* SiBr3CH3/HfSi(210) adsorption system (Si-terminated surface, crystal axes chosen so that b < c < a): detailed balance with unit sticking on optB88-vdW//rev-vdW-DF2 (remark: the same calculation in rev-vdW-DF2 missed its lab check on binding energies) log10(kd/s⁻¹) for desorption at 200 °C 7.1, log10(kd/s⁻¹) for desorption at 300 °C 8.7, log10(kd/s⁻¹) for desorption at 400 °C 9.8
* 1,5-cyclooctadiene on rhodium (100), cod: 1,5-cyclooctadiene: detailed balance with unit sticking on rev-vdW-DF2 (remark: this method missed its lab check on binding energies) log10(kd/s⁻¹) for desorption at 200 °C -7.3, log10(kd/s⁻¹) for desorption at 300 °C -2.9, log10(kd/s⁻¹) for desorption at 400 °C 0.2
* Al(CH3CH(CH2)CH3)2(N(CH3)2) adsorbed on Al-terminated D023-ZrAl3(110): detailed balance with unit sticking on optB88-vdW//rev-vdW-DF2 (remark: the same calculation in rev-vdW-DF2 missed its lab check on binding energies; some starts fell apart, so it may be short-lived) log10(kd/s⁻¹) for desorption at 200 °C -2.6, log10(kd/s⁻¹) for desorption at 300 °C 1.2, log10(kd/s⁻¹) for desorption at 400 °C 3.9